With DFT-r2SCAN, we obtain for migration of the Sb(Si)–Va(Si) pair in 3C-SiC (neutral, unpaired electrons: 1) (remark: this method missed its lab check) an energy barrier for migration in three dimensions of 4.64 eV.